First-principles data

Task: estimate the r²SCAN result for interstitial O2 in a-InGaZnO4 (charge 0, as a triplet O2 molecule, with O bonded to no metal, and O bonded to Zn at 2.25 Å) (remark: a learned potential made the glass).
Answer: O–O bond length 1.215 angstrom, harmonic wavenumber of the highest localised defect vibration (host immobilised) 1490 cm^-1 and average Bader effective charge of the O in question -0.08 e